Simulation summary

| Compound | Symmetry | Case | Functional | Result |
|---|---|---|---|---|
| KTaAs2 | I-42d | -0.8% biaxial strain in the (001) plane | PET-OMat-S (machine-learned potential) | volume per atom 35 Å3/atom |
| Hg2SeTe | No. 122 | - | DFT-LDA | formation enthalpy -0.1 eV atom⁻¹ |
| Cd3BeTeSe3 | No. 160 | - | HSE | formation enthalpy -0.7 eV atom⁻¹ |
| ZnAgAu2 | No. 123 | pressure: 3 GPa | GGA-PBEsol | DOS near EF (about ±0.2 eV) 0.270 states/eV per atom; average vF 10.51 10⁵ m/s |